| Formula | Case | Theory | Remark | Result |
|---|---|---|---|---|
| amorphous In-Ga-Zn oxide (In:Ga:Zn = 4:1:1) | In atom (with a share of the trapped electrons; neighbours O at 2.10, 2.11, 2.11, 2.15 and 2.53 Å; nearest metal In at 2.88 Å; 6.21 Å from the defect) at interstitial H (charge -1; as a hydroxyl; nearest metals Zn at 2.2 Å, In at 2.4 Å, In at 2.6 Å, Ga at 2.7 Å and Zn at 3.2 Å) | LAK ΔSCF on r2SCAN geometries | not checked against measurements; a learned potential made the glass; the structure isn't a minimum in HSE06; metals trap two of the electrons, and in HSE06 such forms are almost never as stable as charge +1; includes a lasting rearrangement of the glass; without the cell's charged background, about 0.2 eV higher per unit of positive charge | core-level In 3d binding-energy shift (relative to its element's mean in the defect-free film) -0.41 eV |
| electron-attachment-induced fragmentation of vapor-phase SF5Cl into SF4Cl⁻ and neutral F | - | r2SCAN-D4//ωB97X-D3(BJ) | not checked against measurements | thermochemical threshold energy at 0 K -0.44 eV |
| single Fe atom on freestanding 1H-MoSe2 monolayer with two adjacent Se column vacancies (four Se atoms missing) | at the saddle point for penetration through the sheet | r2SCAN+rVV10 | - | deformation energy of the sheet 0.32 eV |
| dissociation of adsorbed Ti(CH3)Cl3 into adsorbed TiCl3 and CH3 on Si-terminated C49 TiSi2(021) (lattice parameters a < c < b) | - | harmonic transition-state theory on rev-vdW-DF2 | this method missed its lab check on barriers; the surface itself rearranges; DFT didn't follow the whole path | log10 of the backward rate constant in s⁻¹ (300 °C, per site at unit coverages) -6.8 |